Calculated properties

PHF2 (space group P212121) by r²SCAN+rVV10 shifted to the HSE06 gap → photon energy at which the direct absorption coefficient reaches 1 μm⁻¹ 4.34 eV, computed absorption onset energy minus bandgap 0.03 eV, photon energy at which the direct absorption coefficient reaches 10 μm⁻¹ 4.35 eV, α at 589 nm (direct transitions only) 0.00 per μm, ideal PCE at 0.5 μm absorber thickness (direct transitions only) 0.0 %
Sr<sub>6</sub>Au(CN<sub>2</sub>)<sub>2</sub>N<sub>3</sub> (space group P2<sub>1</sub>2<sub>1</sub>2) by r²SCAN → 44 component of the elastic stiffness tensor in Voigt notation 21.6 GPa, 55 component of the elastic stiffness tensor in Voigt notation 20.3 GPa, 66 component of the elastic stiffness tensor in Voigt notation 31.7 GPa